{"compound": "monoclinic ordered Ga2.5Al0.5NP2", "space_group": "Cm", "system": "under uniaxial strain of -3% in the [010] direction, other dimensions fixed", "method": "MACE-MPA-0 (machine-learned potential)", "strain energy per atom [meV per atom]": 6.502, "uniaxial stress (tension positive) [GPa]": -3.958}
{"compound": "trigonal ordered Al0.5Ga1.5NP", "space_group": "P3m1", "system": "+0.8% equibiaxial strain in (0001)", "method": "PET-OMat-S (machine-learned potential)", "strain energy per atom [meV per atom]": 1.269, "direction-averaged in-plane stress σ_ip (positive for tension) [GPa]": 1.560}